Computed values

Compound, Symmetry, Case, Theory, Remark, Result
PtTaSe4, "C2/c, No. 15", "uniaxial ε_[010] = +1.5%, ε⊥ = 0", optB88-vdW, -, N(E) within ~0.4 eV of EF 0.503 states/eV per atom
Hg5CdS3Te3, "P3m1, No. 156", -, Stillinger-Weber (force field), without LO-TO splitting, maximum zone-center phonon frequency (no LO-TO splitting) 329 cm^-1
CdS, "P-6m2, No. 187", -, PBEsol, doubtful: it includes the strain energy of another functional's geometry, total energy per atom referenced to the wurtzite (B4) structure 293.7 meV atom⁻¹
DyMn6Ge4Si2, P6/mmm, -, PBE, -, formation energy from the elements -0.37 eV/atom